* non-crystalline Nb2O5, one H2 molecule, closest guest–host pair H···O at 2.22 Å, in one cell's bottleneck, bounded by a ring of 5 Nb plus 5 O and centred 2.12 Å from the nearest atom of the glass without the guest: rev-vdW-DF2 on r²SCAN+rVV10 geometries (remark: not checked against measurements; a learned potential made the glass) barrier to permeation (highest point of the easiest path through the glass, relative to the free gas) 0.57 eV, barrier to diffusion (highest point of the easiest path through the glass, relative to the lowest site) 0.68 eV
* non-crystalline Si3N4, one He atom, closest guest–host pair He···N at 1.98 Å, in one cell's bottleneck, bounded by a ring of 4 Si plus 4 N and centred 1.75 Å from the nearest atom of the glass without the guest: PBE0-D3(BJ) on r²SCAN+rVV10 geometries (remark: not checked against measurements; a learned potential made the glass) barrier to permeation (highest point of the easiest path through the glass, relative to the free gas) 2.12 eV, barrier to diffusion (highest point of the easiest path through the glass, relative to the lowest site) 2.05 eV